[DFT (r2SCAN)] ScGa2AlN4 (P-42m): bulk modulus = 183 GPa